r2SCAN with HSE06 band edges gives interstitial H in Sr2PO3N (space group Pnma) (in the growth that favours it most) a defect formation energy ΔHD,q (q = +1, EF = EV) of -1.40 eV and a defect formation energy ΔHD,q (q = -1, EF = EV) of 5.42 eV.